When a substitutional sulfur impurity at the selenium site (SSe) in KMo$_3$Se$_3$ [P6$_3$/m, hexagonal] (sublattice concentration 1/12) is calculated with r2SCAN+D3(BJ)-ATM, the computed energy gap between occupied and unoccupied states is 0.000 eV.

We ran revTPSS on a neutral Se vacancy in MnSe [P-3m1] (36-atom cell) and found that its computed energy gap between occupied and unoccupied states is 0.000 eV.

We ran DFT (PBEsol) on a substitutional aluminum impurity at the iridium site (AlIr) in IrSi [P2$_1$3, cubic] (sublattice concentration 1/16) and found that its computed energy gap between occupied and unoccupied states is 0.000 eV.

When AsGaInSb [Pmm2, orthorhombic] (subjected to -1.5% equibiaxial strain parallel to (001), a {001} plane of the underlying tetragonal lattice) is calculated with DFT (PBEsol), the computed energy gap between occupied and unoccupied states is 0.000 eV.

When Co substituting for Ga in Ag2GaAlS4 [I-4] (1 in 5) is calculated with PBEsol0, the computed energy gap between occupied and unoccupied states is 1.598 eV, the net spin magnetic moment per cell is 4 Bohr magnetons and the highest spin moment of any atom is 2.614 Bohr magnetons.

We ran hybrid DFT (HSE06) on a substitutional mercury impurity at the boron site (HgB) in BN$_2$Na$_3$ [P2$_1$/c, monoclinic] (sublattice concentration 1/4) and found that its computed energy gap between occupied and unoccupied states is 1.338 eV, its net spin magnetic moment per cell is 1 Bohr magnetons and its highest spin moment of any atom is 0.433 Bohr magnetons.

We ran DFT (PBE) on N substituting for O (3-fold site) in Pt2GeCO2 [Pc] (1 in 8) and found that its computed energy gap between occupied and unoccupied states is 0.000 eV.

We ran DFT (PBE) on Ge substituting for P in Ta4As3P [C2] (16.7% Ge) and found that its computed energy gap between occupied and unoccupied states is 0.000 eV.

We ran r2SCAN+rVV10 on a neutral missing aluminum atom (VAl) (site 4 of 5) in Al$_5$GaP$_3$Sb$_3$ [P1, triclinic] (24-atom supercell) and found that its computed energy gap between occupied and unoccupied states is 0.000 eV.

When a neutral O vacancy (site 3 of 6) in CdHfO3 [Cm] (30-atom cell) is calculated with HSEsol, the computed energy gap between occupied and unoccupied states is 1.829 eV.

When a substitutional carbon impurity at the nitrogen site (CN) (site 1 of 3) in N$_8$Si$_6$Sr [Imm2, orthorhombic] (6.25% C doping) is calculated with HSE06@PBE, the computed energy gap between occupied and unoccupied states is 1.891 eV, the net spin magnetic moment per cell is 1 Bohr magnetons and the highest spin moment of any atom is 0.209 Bohr magnetons.

We ran DFT (PBEsol) on a substitutional gold impurity at the germanium site (AuGe) in alpha-GeTe (12.5% Au doping, -1.6% biaxial strain in the (0001) plane) and found that its computed energy gap between occupied and unoccupied states is 0.000 eV.

When neutral germanium on the magnesium site (GeMg) (site 2 of 2) in GeMg$_2$N$_4$Si [Pc, monoclinic] (32-atom supercell) is calculated with hybrid DFT (HSE06), the computed energy gap between occupied and unoccupied states is 2.645 eV.

When a neutral Si-on-C antisite (site 6 of 6) in PbSiC2 [P3m1] (36-atom cell) is calculated with DFT (PBEsol), the computed energy gap between occupied and unoccupied states is 0.000 eV.

We ran DFT (LDA) on a substitutional nitrogen impurity at the oxygen site (NO) (site 1 of 2) in In$_2$O$_3$ [Pbcn, orthorhombic] (sublattice concentration 1/24) and found that its computed energy gap between occupied and unoccupied states is 0.309 eV.

When a substitutional antimony impurity at the tellurium site (SbTe) (site 3 of 4) in HgSe$_2$Te$_4$Zn$_5$ [P3m1, trigonal] (8.33% Sb doping) is calculated with PBEsol+D3(BJ), the computed energy gap between occupied and unoccupied states is 0.000 eV.

When a substitutional gold impurity at the zinc site (AuZn) (site 1 of 2) in CdIn$_2$O$_6$Zn$_2$ [R3m, rhombohedral] (sublattice concentration 1/8) is calculated with hybrid DFT (HSE06), the computed energy gap between occupied and unoccupied states is 0.191 eV, the net spin magnetic moment per cell is 1 Bohr magnetons and the highest spin moment of any atom is 0.455 Bohr magnetons.

We ran hybrid DFT (HSE06) on a substitutional nitrogen impurity at the oxygen site (NO) (site 3 of 3) in O$_6$Si$_2$Ti [C2, monoclinic] (sublattice concentration 1/24) and found that its computed energy gap between occupied and unoccupied states is 2.481 eV, its net spin magnetic moment per cell is 1 Bohr magnetons and its highest spin moment of any atom is 0.549 Bohr magnetons.

When Sb$_4$Se$_3$Te$_3$ [P$\bar{1}$, triclinic] is calculated with PBE+D3(BJ) (remark: doubtful: the k-points may have missed a band edge, or a crossing of bands), the computed energy gap between occupied and unoccupied states is 0.121 eV.

When a substitutional silicon impurity at the arsenic site (SiAs) in AsNa$_3$Se$_3$ [P2$_1$3, cubic] (sublattice concentration 1/4) is calculated with r2SCAN+rVV10, the computed energy gap between occupied and unoccupied states is 1.132 eV.

When a neutral missing copper atom (VCu) in CaCuF$_4$ [I4/mcm, tetragonal] (24-atom supercell) is calculated with DFT (PBE) (remark: doubtful), the computed energy gap between occupied and unoccupied states is 0.000 eV.

We ran DFT (PBE) on a substitutional phosphorus impurity at the oxygen site (PO) (next to 1 Cd, 1 Mg and 4 Zn) in CdMg$_2$O$_4$Zn [P4mm, tetragonal] (sublattice concentration 1/16) and found that its computed energy gap between occupied and unoccupied states is 0.000 eV.

We ran DFT (PBEsol) on CrFeO$_3$ [R$\bar{3}$, rhombohedral] and found that its computed energy gap between occupied and unoccupied states is 0.000 eV.

We ran PBE+D3 on a substitutional lead impurity at the gallium site (PbGa) in AlAsGaSb [Pmm2, orthorhombic] (sublattice concentration 1/8) and found that its computed energy gap between occupied and unoccupied states is 0.000 eV.

We ran DFT (PBE) on In substituting for Zn (site 2 of 5) in CdZn5O6 [P3m1] (20% In) and found that its computed energy gap between occupied and unoccupied states is 0.000 eV.

We ran DFT (PBE) on ReSTe [I$\bar{4}$m2, tetragonal] and found that its computed energy gap between occupied and unoccupied states is 0.132 eV.

When a substitutional tin impurity at the antimony site (SnSb) (site 3 of 3) in As$_2$Ga$_8$P$_3$Sb$_3$ [Pm, monoclinic] (sublattice concentration 1/6) is calculated with DFT (PBE), the computed energy gap between occupied and unoccupied states is 0.000 eV.

We ran hybrid DFT (HSE06) on a substitutional phosphorus impurity at the oxygen site (PO) (site 1 of 3) in GeMgO$_6$Sc$_2$ [P2$_1$/c, monoclinic] (sublattice concentration 1/24) and found that its computed energy gap between occupied and unoccupied states is 2.140 eV, its net spin magnetic moment per cell is 1 Bohr magnetons and its highest spin moment of any atom is 0.329 Bohr magnetons.

We ran DFT (PBE) on a substitutional tin impurity at the indium site (SnIn) in zinc-blende InP (12.5% Sn doping) and found that its computed energy gap between occupied and unoccupied states is 0.000 eV.

We ran GFN1-xTB (tight binding) on Ge$_7$Si [R3m, rhombohedral] and found that its computed energy gap between occupied and unoccupied states is 0.128 eV.

We ran hybrid DFT (HSE06) on a substitutional aluminum impurity at the germanium site (AlGe) (2-fold site) in Ge$_2$STe [Pm, monoclinic] (ε$_{biaxial}$ = +0.8%, strain plane (001) in the ordered-cell basis, doping level 1/16) and found that its computed energy gap between occupied and unoccupied states is 0.000 eV.

We ran HSE06@PBE on a neutral Mg vacancy (4-fold site) in Mg2Sn3O8 [P63mc] (26-atom cell) and found that its computed energy gap between occupied and unoccupied states is 1.923 eV, its net spin magnetic moment per cell is 2 Bohr magnetons and its highest spin moment of any atom is 0.371 Bohr magnetons.